Simulation summary

| Formula | Case | Theory | Remark | Change in the reaction energy on including ZPE, with the products fully separated [eV] |
|---|---|---|---|---|
| otherwise H-terminated Si(001)-(2×1) | reaction AsH2* + H* → AsH* + H2(g) (elimination from an adsorbed fragment; the group's H leaves with the other site's H) at neighbouring atoms of two dimers in one row (Si-AsH2 and Si-H), 2.36 nm² supercell | r2SCAN+rVV10 | its electronic state is in doubt; the path's product lies well above the lowest | -0.17 |